HSE gives C migration along the Si⁴⁺-O-Si⁴⁺ bridge in amorphous SiO2 (model C, bridge 42, Si-O-Si angle 155°) an energy of formation relative to the atom in the silicon crystal of 4.16 eV and a migration energy of 0.753 eV.

PET-MAD (a learned potential) gives a Σ11(113) GB in Cu with interstitial H (site 2) and substitutional B (open site) an energy of segregation per defect of -0.356 eV, a boundary energy γ of -0.732 J m⁻² and a GB expansion eGB of 0.759 Å.

kinetic Monte Carlo on PET-MAD (a learned potential) predicts that oxygen on a monolayer of Pt on Ir(111), after 1000 L of O2 at 250 K has a surface coverage of O atoms of 0.51 ML.

PET-MAD (a learned potential) gives Mo Σ9(114) GB (structure 2) + O_i (site 1) an energy of segregation per defect of -2.14 eV, a boundary energy γ of 0.571 J m⁻² and a GB expansion eGB of 0.510 Å.

r²SCAN (our DFT code, relaxing) predicts that a Σ27(115) grain boundary in Cu with S at interstitial site 1 in a 3-fold supercell has an energy of segregation per defect of -0.795 eV, a boundary energy γ of 0.544 J m⁻², a GB expansion eGB of 0.567 Å and a resistance-area product of 0.4133 fΩ m².

OrbMol (a learned potential, on PBE0 structures) predicts that H3Si–SiH3 bond insertion by Ga(CH3) has an activation barrier for insertion of 109.96 kJ/mol, a ΔEr of -78.92 kJ/mol and a S–T splitting of the inserting fragment of 142.17 kJ/mol.

PET-MAD (a learned potential) predicts that O on Be/Co/Be(0001) (ε = +10%) has an adsorption energy ΔE_O at θ = 1/4 ML of -5.82 eV, a differential O adsorption energy from 1/4 to 1/2 ML of -5.87 eV, a differential O adsorption energy from 1/2 to 1 ML of -5.80 eV and an O–surface stretching frequency at 1/4 ML of 447 1/cm.

PET-MAD (a learned potential) gives O on Ag/Zr/Ag(111) (ε = +2%) an adsorption energy ΔE_O at θ = 1/4 ML of -1.78 eV, a differential O adsorption energy from 1/4 to 1/2 ML of -0.33 eV, a differential O adsorption energy from 1/2 to 1 ML of 0.995 eV and an O–surface stretching frequency at 1/4 ML of 359 1/cm.

HSE predicts that the Si(001)/SiO2 interface (model A, ε = +0.7%) with Si hopping via O-Si⁴⁺-O around site 8 (θ(Si-O-Si) = 134°, 125°) has an energy of formation relative to the atom in the silicon crystal of 4.29 eV, an energy change ΔE of the diffusion jump of -0.826 eV and a migration energy of 0.628 eV.

PET-MAD (a learned potential, unrelaxed) predicts that P for Si in the film (site 6, with 8 Ti and 2 Si as neighbours) at a contact of amorphous Ti0.50Si0.50 on Si, sample 7 has a dopant segregation energy referenced to the bulk of -0.424 eV.

r²SCAN (VASP, relaxed, k points: 4, spin orbit: False) gives Al for Si in plane 1 (site 1, with 4 Si as neighbours) at a contact of amorphous Pt0.50Si0.50 on Si, sample 1 a dopant segregation energy referenced to the bulk of -0.555 eV, an electron barrier height shift of 0.0798 eV and an excess volume introduced by the dopant of 3.27 Å3.

PET-MAD (a learned potential) predicts that the Ir Σ5(210) grain boundary with substitutional P at the tight site has an energy of segregation per defect of -0.926 eV, a boundary energy γ of 0.502 J m⁻² and a GB expansion eGB of 1.06 Å.

OrbMol (a learned potential, on PBE0 structures) predicts that the reaction between F2(HO)Si-OSiH3 and two molecules of HF has a reaction barrier height ΔE‡ of 0.134 eV and a reaction energy of -0.089 eV.

the mean of r²SCAN and BEEF-vdW predicts that chemisorbed oxygen on Lu(0001) with +3% lattice strain has an adsorption energy ΔE_O at θ = 1/4 ML of -6.49 eV, a differential O adsorption energy from 1/4 to 1/2 ML of -6.35 eV, a differential O adsorption energy from 1/2 to 1 ML of -6.23 eV, a change in surface work function upon adsorption of 1/4 ML of 0.05 eV and a ΔE_swap of the top two layers with O adsorbed of 0.00 eV atom⁻¹.

r²SCAN (our DFT code, on a learned potential's structure, mesh ang: 32) predicts that the C-decorated Mo Σ5(310) grain boundary (2-fold cell, one C atom in interstitial void 1 and one in void 2) has an energy of segregation per defect of -1.97 eV and a boundary energy γ of -0.139 J m⁻².

HSE06 (VASP, on relaxed structures) predicts that an atom of carbon moving along Si(III)–O–Ge, with germanium in place of Si(IV), at the interface between (110)-oriented silicon and SiO2 at a strain of +3.2% (model C, over bridge no. 13, 136° Si–O–Si angle) has an energy of formation relative to the atom in the silicon crystal of 3.48 eV and an energy change ΔE of the diffusion jump of -1.08 eV.